Computed values

ZnSiN2 (R3m), -3% biaxial strain parallel to (0001)
functional: PBE
remark: doubtful
mean electronic dielectric constant ε∞: 5.908